Computed values

According to DFT-r2SCAN, Sc5TaC4 in C2/m has a C46 of -4.4 GPa.

According to DFT-r2SCAN, La2CuGe2 in C2/m has a C46 of -6.7 GPa.

At the DFT-r2SCAN level, Sc4SiPTe2 in P2/m shows a C46 of 15.1 GPa.

At the DFT-r2SCAN level, Sr$_2$Ti$_6$O$_{11}$N$_2$ in Cm, monoclinic shows a C44 of 80.2 GPa, a C55 of 43.2 GPa, a C66 of 62.8 GPa, a C15 of 10.3 GPa, a C25 of 11.3 GPa and a C35 of 16.1 GPa.

At the DFT-r2SCAN level, Sr$_3$Mg$_2$Au$_4$ in C2/m, monoclinic shows a C44 of 21.3 GPa, a C55 of 19.9 GPa, a C66 of 28.6 GPa, a C15 of 1.5 GPa, a C25 of -3.8 GPa and a C35 of -3.4 GPa.

According to DFT-r2SCAN, Zn$_3$OF$_4$ in Cc, monoclinic has a C44 of 30.1 GPa, a C55 of 28.3 GPa, a C66 of 29.0 GPa, a C15 of 17.2 GPa, a C25 of 17.0 GPa and a C35 of 8.1 GPa.

At the DFT-r2SCAN level, Cu$_2$ZrTeSeS in C2/m, monoclinic shows a C46 of 1.6 GPa.

At the r²SCAN+rVV10 level, Ba$_2$GeTe$_2$S$_2$ in P2$_1$/m, monoclinic shows a C11 of 49.9 GPa, a C12 of 19.8 GPa, a C13 of 21.9 GPa, a C22 of 61.0 GPa, a C23 of 18.3 GPa and a C33 of 56.1 GPa.

According to DFT-r2SCAN, BaWO$_4$-II has a C46 of -6.3 GPa.

At the DFT-r2SCAN level, Dy$_4$Ni$_2$InGe$_4$ in C2/m, monoclinic shows a C46 of 5.9 GPa.

At the DFT-r2SCAN level, Y4Pt3Ag in Pm shows a C44 of 38.8 GPa, a C55 of 29.2 GPa, a C66 of 41.1 GPa, a C15 of -0.5 GPa, a C25 of 0.9 GPa and a C35 of -0.8 GPa.

At the DFT-r2SCAN level, Sc$_6$Ge$_2$SbTe$_3$ in C2/m, monoclinic shows a C44 of 64.3 GPa, a C55 of 41.0 GPa, a C66 of 37.1 GPa, a C15 of 10.7 GPa, a C25 of -5.4 GPa and a C35 of -4.3 GPa.